HSE06 ΔSCF on r2SCAN+rVV10 geometries run on amorphous HfO2 with a surface fluorine density of 6.7 nm⁻², surface Hf atom (bonded to 3 O and 3 F, and to O of the adsorbate; 2.7 Å below the adsorbate-free surface's top heavy atom) beside intact adsorbed iPrOH, areal coverage of 0.84 per square nanometer (remark: its lab check passed, but had no case like this; one small patch, and a learned potential made the glass; the surface is metastable, as it has a lower form; its calibration, in a metal, may not carry over; a bond of the surface opens; less sure for a transition metal in a compound) finished: BE(Hf 4f7/2) relative to E_vac of the surface prior to adsorption (single-line experimental calibration) = 22.56 eV